## AgF₇MgZn (P1)
r2SCAN results
E_form: -2.4 eV atom⁻¹

## BiFeO₃ (BFO) (P2/c)
r2SCAN results
E_form: -1.4 eV atom⁻¹

## Na₃NbO₄ (sodium orthoniobate) (P2/c), no spin
r2SCAN results
E_form: -2.4 eV atom⁻¹

## stannite Cu2HgSiTe4 (I-42m)
HSEsol results
calculated bandgap energy: 0.9 eV